Calculated properties

Q: What does r2SCAN+U give for ZnNpF6 (zinc neptunium fluoride) (Fm-3m, cubic)?
A: The Zn 3d orbital occupancy per atom is 9.9, the occupied Zn 3d band center relative to the valence band maximum is -3.83 eV, the Np 6d orbital occupancy per atom is 1.1, the occupied Np 6d band center relative to the valence band maximum is -4.21 eV, the Np 5f orbital occupancy per atom is 3.6 and the occupied Np 5f band center relative to the valence band maximum is -0.70 eV.

Task: estimate the r2SCAN+rVV10 result for TlNbOBr4 (C2, monoclinic).
Answer: O 2p orbital occupancy per atom 4.7, occupied O 2p band center relative to the valence band maximum -3.93 eV, Br 4p orbital occupancy per atom 5.3 and occupied Br 4p band center relative to the valence band maximum -1.99 eV